NiCl2(10-14) surface, reaction Ni(PEt3)* + PEt3(g) → Ni(PEt3)2* at a top Ni atom (originally bonded to 5 Cl), lateral cell area of 1.44 nm² by RPBE//r²SCAN+rVV10 (remark: not checked against measurements; another spin state is close in energy) => energy of reaction for ligand uptake 0.13 eV